Calculated properties

Task: estimate the DFT (r2SCAN) result for a V_O[0] center in Ru2Sr2O7 (Fd-3m) (oxygen-rich environment).
Answer: formation energy 0.26 eV

Q: What does DFT (r2SCAN) give for V2Cr2Tl3RbCl10F2 (P1)?
A: The bulk modulus is 16 GPa.

Q: What does r²SCAN+rVV10 give for B5AsP4 (C2221)?
A: The bulk modulus is 166 GPa.

Q: What does DFT (r2SCAN) give for Al2GeSiAs2O12 (Cmm2)?
A: The shear modulus is 169 GPa and the Young's modulus is 415 GPa.

Q: What does DFT (r2SCAN) give for ZnTi2Sb3 (R3m)?
A: The net magnetic moment is 0.00 μB/atom.

Task: estimate the r²SCAN+U result for corundum-type cobalt(III) oxide.
Answer: bulk modulus 276 GPa

Task: estimate the DFT (r2SCAN) result for AlZr4C2(011) (Cmcm).
Answer: surface energy 2.05 J/m2

Q: What does r²SCAN+rVV10 give for alpha-SnSe (Pnma) (no spin)?
A: The density is 6.04 g/cm³ and the cohesive energy is 3.56 eV/atom.
Experiment gives SnSe (Pnma) a cohesive energy of 619 kJ/mol (heats of formation). Experiment gives SnSe (orthorhombic distorted rock salt, Pnma) a density of 6.18 g/cm³ (300 K).

Task: estimate the hybrid DFT (HSE06) result for dolomite-type MgSnB2O6.
Answer: calculated least direct gap 5.93 eV and calculated band gap with spin-orbit coupling 5.85 eV

Task: estimate the DFT (r2SCAN) result for MgCr3N4 (P21/m).
Answer: calculated band gap 0.00 eV

Q: What does DFT (r2SCAN) give for ReLiO3 (P2/c)?
A: The density is 8.03 g/cm³, the energy above competing phases is 28 meV/atom and the cohesive energy is 5.42 eV/atom.

Q: What does hybrid DFT (HSE06) give for CaCu7Mn4AlGe3Se16 (P1)?
A: The volume is 23.5 Å³/atom.